Simulation summary

Calculations on a (100)-oriented surface of LuScO₃ (lutetium scandium oxide) in Pnma (8.4 Å film) with r2SCAN+rVV10 yield a specific surface energy of 1.73 J/m².
Calculations on a (110)-oriented surface of Al₃Co₂Rh in P4/mmm (4.1 Å film) with PBEsol yield a specific surface energy of 2.41 J/m².
Calculations on a (010)-oriented surface of MgN₅Ti₄ in Immm (8.4 Å film) with PBEsol yield a specific surface energy of 1.35 J/m².
With PBEsol, we obtain for a (101̄1)-oriented surface of Ba₂H₂Se in P3̄m1 (10.4 Å film) a specific surface energy of 0.68 J/m².